Calculated properties

* zinc-blende AsGa (F-43m), F substituting for As, total magnetization (μB): 1 for q = +1, 0 for q = 0: DD-r2SCAN (remark: one charge is never the lowest (negative U); it has rearranged away from the named sites) (0/1+) defect level above the top of the valence band 0.33 eV, (0/1+) defect level below the bottom of the conduction band 1.02 eV
* aqueous oxidation of the Si-H bond of Si(GeH3)3-H (a SiGe cluster model) by H2O2 with HF, 3 extra waters included explicitly, relative to the preassociated etchant at 1 M, single-step oxidation path: ωB97M-V/SMD//B3LYP-D4 (remark: this method missed its lab check) electronic energy of the reactant complex relative to the isolated reactants -25.0 kJ/mol, electronic energy of the transition state relative to the separated reactants (Si-O forms, H-O forms, Si-H breaks, O-O breaks and 4 H transfers) 98.0 kJ/mol, electronic energy of the post-reactive complex measured from the reactants at infinite separation -443.8 kJ/mol
* alpha-Al2O3 (R-3c), As substituting for Al, total magnetization (μB): 0 for q = -2, 1 for q = -3: DD-r2SCAN (remark: one charge is never the lowest (negative U); such values missed their lab check) E(q = -2, Req of q = -3) − E(q = -2, Req of q = -2) 2.16 eV, mean number of phonons emitted (Huang–Rhys factor) on relaxing in charge state -2 from the charge -3 geometry 49, effective mode energy in charge state -2, one-dimensional -2/-3 configuration coordinate 39 meV, E(q = -3, Req of q = -2) − E(q = -3, Req of q = -3) 2.27 eV, mean number of phonons emitted (Huang–Rhys factor) on relaxing in charge state -3 from the charge -2 geometry 54, effective mode energy in charge state -3, one-dimensional -2/-3 configuration coordinate 37 meV
* elementary step SiH2Cl2* → SiHCl2* + H* on the Si-terminated (110) surface of Mo3Si at a preadsorbed Si coverage of 8.9 nm⁻², 1.35 nm² surface supercell: optB88-vdW//rev-vdW-DF2 (remark: the same calculation in rev-vdW-DF2 missed its lab check on clean surfaces' barriers; it binds differently on the clean surface) change in apparent activation energy relative to the clean surface, both measured from the gas phase 1.12 eV